We ran MACE-MPA-0 (machine-learned potential) on NiAg (space group P6₃/mmc, no. 194) (remark: without LO-TO splitting) and found that its highest-frequency Γ mode without LO–TO splitting is 207 cm⁻¹. When GeSi₅N₈ (space group Pm, no. 6) is calculated with PET-MAD-S 1.6 (machine-learned potential), the atomic volume is 11 Å^3/atom. When hexagonal Ge2Sb2Te5 (space group P-3m1) is calculated with DFT-LDA, the formation energy per atom is -0.1 eV atom⁻¹. As measured, Ge2Sb2Te5 (P-3m1) has a formation enthalpy of -96.16 kJ/mol (layered tetradymite-like, 298 K, silver-saturated, extrapolated from 455-505 K, EMF of galvanic cells). When TaNb₃N₄ (space group R3̄m, no. 166) is calculated with r2SCAN meta-GGA, the formation energy per atom is -1.1 eV atom⁻¹. We ran DFT (PBEsol) on SrCaHfRuO₆ (space group I4̄, no. 82) and found that its N(E) within ~0.2 eV of EF is 0.279 states/eV per atom, its DOS spin polarization near EF is -96.09 % and its maximum spin magnetic moment on a single atom is 1.383 μ_B. When TiWN₂ (space group P6̄m2, no. 187) is calculated with WC, the N(E) within ~0.4 eV of EF is 0.550 states/eV per atom. When YSc₂In₃N₆ (space group C2/m, no. 12) ((010) plane strained biaxially by +0.5%) is calculated with HSE03, the calculated minimum vertical band gap is 3.013 eV. We ran PET-OMat-S+D3(BJ) (machine-learned potential) on Hg₂ZnS₃ (space group I4̄m2, no. 119) and found that its second-order elastic constant C44 is 27.07 GPa, its VRH Poisson's ratio is 0.359, its longitudinal sound velocity vl (polycrystalline) is 3.623 km s⁻¹, its transverse wave speed cT in a polycrystalline solid is 1.698 km s⁻¹ and its Debye temperature from elastic wave velocities is 198.5 K. We ran DFT-LDA on BiAl₃O₆ (space group Cm, no. 8) and found that its reciprocal of the direction-averaged inverse hole effective mass is 1.653 m0. We ran MEAM (force field) on PdNi₇ (space group Pmmm, no. 47) ((001) plane strained biaxially by +1.5%) and found that its atomic volume is 12 Å^3/atom. When GaAl3O6 (space group Cm) (+2% uniaxial strain along [100], other dimensions held) is calculated with DFT (PBE), the me* is 0.34 m0. When Hf₂Ru₃N₅ (space group I4/mmm, no. 139) is calculated with DFT-LDA, the magnetization M is 0.1 μ_B/atom. When Ba₂Zr₆BCl₁₇ (space group I4/m, no. 87) is calculated with DFT (PBEsol), the reciprocal of the direction-averaged inverse hole effective mass is 1.970 m0. We ran DFT (PBEsol) on NiCuIn₂ (space group P2/m, no. 10) (at the lattice parameters of NiAuIn₂) and found that its average nearest-neighbor distance ⟨dNN⟩ is 2.692 angstrom and its mean bond length between the Cu site and its 10 nearest neighbours is 2.752 angstrom. When Ni₂Zn₂BiAs (space group P4mm, no. 99) is calculated with DFT (PBEsol), the minimum optical phonon frequency ω_min at the Γ point (imaginary modes negative) is 75.49 cm⁻¹. When NiSnP₂O₈ (space group Pmc2₁, no. 26) is calculated with PBE+U, the formation energy per atom is -2.3 eV atom⁻¹. When Be₂SbTaAs₄ (space group Pmm2, no. 25) is calculated with DFT (PBEsol), the calculated energy gap is 0.0 eV. We ran SevenNet-l3i5 (machine-learned potential) on PdNiSi2 (space group Pmc21) and found that its formation energy per atom is -0.5 eV atom⁻¹. When BiAsO₄ (space group I4̄, no. 82) (at 1 GPa) is calculated with HSE06 hybrid DFT, the calculated minimum vertical band gap is 4.391 eV. When TiMo₂S₃Se₃ (space group P3m1, no. 156) is calculated with PBE+D3(BJ), the atomic volume is 19 Å^3/atom. When Mo₂RhPt (space group Pmm2, no. 25) ((100) plane strained biaxially by +0.8%) is calculated with DFT (PBEsol), the N(E) within ~0.2 eV of EF is 0.892 states/eV per atom, the strain energy is 2.222 meV atom⁻¹ and the ⟨σ∥⟩ (tension positive) is 3.112 GPa. We ran DFT (PBEsol) on Pb2TiFeO6 (space group P4/mmm) and found that its compression modulus is 172 GPa. We ran DFT (PBEsol) on Hf₃SiO₈ (space group Pmm2, no. 25) (at the lattice parameters of Hf₃TiO₈) (remark: doubtful) and found that its reciprocal of the direction-averaged inverse hole effective mass is 1.145 m0. We ran DFT (PBE) on Al4MgZnO8 (space group F-43m) (+1% biaxial strain in the (111) plane) and found that its cell parameter a is 8.213 angstrom, its density is 3.905 g/cc, its average nearest-neighbor distance ⟨dNN⟩ is 1.945 angstrom, its smallest first-neighbour distance of aluminum is 1.936 angstrom, its maximum first-shell bond length around aluminum is 1.954 angstrom and its out-of-plane strain normal to (111) is -0.501 %.